First-principles data

bare TiN(100) vs. a-SiO2, σ(OH) = 4.1 nm⁻², initial uptake of tricarbonyl(trimethylenemethane)ruthenium after the inhibitor pivalic acid (100 Pa; a full layer wherever it stays), 10 Pa precursor partial pressure / transition-state theory on r2SCAN+rVV10 (no better than guessing on published processes) (remark: this method missed its lab check on sticking probabilities; first steps on ideal surfaces, not a film's selectivity; one patch of a glass that a learned potential made; the reference surface relaxed to a lower form; the slab has a lower form; this approach missed its lab check on selectivity; uptake on SiO2 may be too high; uptake on TiN(100) may be too low) / log₁₀ of the uptake selectivity ratio, TiN(100) over SiO2, at 150 °C -46.8 / log₁₀ of the uptake selectivity ratio, TiN(100) over SiO2, at 250 °C -38.0